DFT results

| Crystal | Symmetry | System | Functional | Remark | Energy of formation [eV] |
|---|---|---|---|---|---|
| ScHfPt4Si2 | Amm2 | neutral Hf vacancy, 32-atom cell, from the pure elements | r2SCAN+SOC | doubtful: it includes the strain energy of another functional's geometry | 3.41 |
| K2LiAs | Cmcm | neutral As vacancy, pure-element reservoirs, 32-atom supercell | DFT-HSE06 | doubtful: it includes the strain energy of another functional's geometry | 3.48 |